DFT results

Compound & Space group & Method & Magnetization M [μB/atom] \\
\hline
BaCaRuO$_{4}$ & #107 & DFT-HSE06 & 0.3 \\